| crystal | space group | system | theory | theoretical band gap [eV] |
|---|---|---|---|---|
| PtV | P4/mmm | (001) biaxial strain, ε∥ = +2%, ε⊥ = 0 | DFT-LDA | 0.00 |
| PtCd2O4 | Pbam | - | HSE06 hybrid DFT | 2.04 |
| AlGaB2N4 | Pm | +1.5% (010) biaxial strain | HSE06 hybrid DFT | 5.00 |
| Zr3SiSe | Cmcm | +0.8% (001) biaxial strain | DFT-LDA | 0.00 |
| InClBr2 | Cm | - | HSE06+D3 | 4.00 |
| AgAlSnTe2S2 | C2 | - | HSE06 hybrid DFT | 1.85 |
| ZnCu2SiO4 | C2/m | - | DFT (PBEsol) | 1.20 |
| GaFe7 | I4/mmm | +1.5% (110) biaxial strain | r2SCAN+rVV10 | 0.00 |
| Ge2Sn4Se5Te | P3m1 | - | SCAN0 | 1.08 |
| AgCuY2C | P4/mmm | - | HISS | 0.00 |
| PbMgP2 | I-42d | - | r2SCANh | 1.17 |
| AgMgCo2Hf8 | I4/mmm | - | DFT-LDA | 0.00 |